Computed values

Crystal, System, Method, Remark, Result
reaction IrO(chd)* → Ir(chd)* + O* on Ir(111), "chd: 1,3-cyclohexadiene", harmonic transition-state theory on r²SCAN+rVV10//rev-vdW-DF2, the same calculation in rev-vdW-DF2 missed its lab check on barriers, "decadic logarithm of the forward rate coefficient in s⁻¹ at 200 °C 8.0; decadic logarithm of the forward rate coefficient in s⁻¹ at 300 °C 9.0; decadic logarithm of the forward rate coefficient in s⁻¹ at 400 °C 9.7; log₁₀(k_−1/s⁻¹), reverse step, per site with θ = 1 for each reacting adsorbate, T = 300 °C 7.8"
reaction Al(N(CH3)3)* → Al* + N(CH3)3* on Al/Co-terminated CoAl(110), -, harmonic transition-state theory on r²SCAN+rVV10//rev-vdW-DF2, the same calculation in rev-vdW-DF2 missed its lab check on barriers; the slab's lower magnetic state isn't used, "decadic logarithm of the forward rate coefficient in s⁻¹ at 200 °C 0.0; decadic logarithm of the forward rate coefficient in s⁻¹ at 300 °C 2.4; decadic logarithm of the forward rate coefficient in s⁻¹ at 400 °C 4.0; log₁₀(k_−1/s⁻¹), reverse step, per site with θ = 1 for each reacting adsorbate, T = 300 °C 9.3"
surface decomposition of SiHBr2* to SiHBr* + Br* on the Si termination of NbSi2(10-12), -, harmonic transition-state theory on RPBE//rev-vdW-DF2, "no saddle, as the path falls straight to the products", "decadic logarithm of the forward rate coefficient in s⁻¹ at 200 °C 11.4; decadic logarithm of the forward rate coefficient in s⁻¹ at 300 °C 11.6; decadic logarithm of the forward rate coefficient in s⁻¹ at 400 °C 11.7; log₁₀(k_−1/s⁻¹), reverse step, per site with θ = 1 for each reacting adsorbate, T = 300 °C 5.6"
decomposition of surface-bound Si2 to 2 surface-bound silicon atoms on the Ru(0001) facet, -, harmonic transition-state theory on r²SCAN+rVV10//rev-vdW-DF2, the same calculation in rev-vdW-DF2 missed its lab check on barriers; an adsorbate's atoms are at most weakly bonded to each other, decadic logarithm of the forward rate coefficient in s⁻¹ at 200 °C 9.7; decadic logarithm of the forward rate coefficient in s⁻¹ at 300 °C 10.2; decadic logarithm of the forward rate coefficient in s⁻¹ at 400 °C 10.5